Calculated properties

Compound & Case & Functional & Remark & Quadrupole coupling C_Q of ¹⁷O [MHz] & Field-gradient asymmetry η \\
\hline
a-InGaZnO4 & O atom (bonded to 2 In, 1 Ga and 1 Zn; 2.83 Å from the defect) at interstitial H (charge -1; as H on metal; nearest metals In at 1.9 Å, In at 1.9 Å, Ga at 2.8 Å, Ga at 2.8 Å and Zn at 3.2 Å) & r2SCAN meta-GGA & such values missed their lab check; a learned potential made the glass; usually not the lowest form at this charge; includes a lasting rearrangement of the glass & 3.40 & 0.53 \\